Computed values

| Compound | System | Theory | Strain energy per atom [meV/atom] | Mean biaxial stress (tension positive) [GPa] |
|---|---|---|---|---|
| wurtzite GaAs | (11-20) in-plane biaxial strain of +3% | GFN1-xTB (tight binding) | 14.90 | 3.205 |